Calculated properties

[DFT (PBEsol)] YAg2Al2 [Cmme], In_Al center (5-fold site), 1 in 12: substitution energy E_sub = 0.36 eV
[DFT (LDA)] Cs2TeI4 [I4/mmm], Bi substituting for Te, 1 in 4 (remark: doubtful: it includes the strain energy of another functional's geometry): substitution energy E_sub = -0.09 eV
[DFT (r2SCAN)] CoCuAl4 [P3m1], Ga_Al center (next to 9 Al and 3 Cu), 1 in 16: substitution energy E_sub = 0.21 eV
[OFR2] GaAl2BAs4 [Pmm2], Si_Ga center, 1 in 4 (remark: doubtful: it includes the strain energy of another functional's geometry): substitution energy E_sub = 1.51 eV
[DFT (r2SCAN)] Ti3VC2N2 [P4/mmm], Nb_V center, 1 in 4: substitution energy E_sub = -0.24 eV
[DFT (LDA)] Cu2InAlTe4 [I-4], Ge substituting for In, 1 in 5 (remark: doubtful: it includes the strain energy of another functional's geometry): substitution energy E_sub = 1.14 eV
[PET-MAD-S 1.6 (machine-learned potential)] D88 pentatitanium trisilicide, Sb_Ti center (15-fold site), 1 in 20: substitution energy E_sub = 2.28 eV
[DFT (r2SCAN)] SrZnBiF [P4/nmm], S substituting for Bi, 1 in 8 (remark: doubtful): substitution energy E_sub = -0.89 eV